{"compound": "AgCu5Sn2", "space_group": "Amm2", "method": "SevenNet-l3i5 (machine-learned potential)", "polycrystalline shear modulus in the Voigt-Reuss-Hill approximation [GPa]": 19.36, "Hill-averaged Young's modulus [GPa]": 54.70}
{"compound": "Sc₂AsPO₈", "space_group": "#119", "method": "SevenNet-0+D3(BJ) (machine-learned potential)", "polycrystalline shear modulus in the Voigt-Reuss-Hill approximation [GPa]": 67.28, "Hill-averaged Young's modulus [GPa]": 176.4, "elastic constant C11 [GPa]": 253.6, "elastic constant C12 [GPa]": 65.10, "elastic constant C13 [GPa]": 110.6, "elastic constant C33 [GPa]": 352.8}